{"compound": "Ba4Pt2ZnCuSb4", "space_group": "Imm2", "system": "-3% uniaxial strain along [001]", "method": "HSE", "density of states within about 0.4 eV of the Fermi energy [states/eV per atom]": 0.138, "strain energy per atom [meV per atom]": 7.925, "axial stress under uniaxial loading (tensile positive) [GPa]": -2.893}